According to DFT-LDA, Nb3V3Mo6Si4 (P1) (remark: doubtful: it includes the strain energy of another functional's geometry) has an enthalpy of mixing ΔH$_{mix}$ from the R32 end members V$_{3}$Mo$_{3}$Si$_{2}$ and Nb$_{3}$Mo$_{3}$Si$_{2}$ of 27.11 meV atom⁻¹.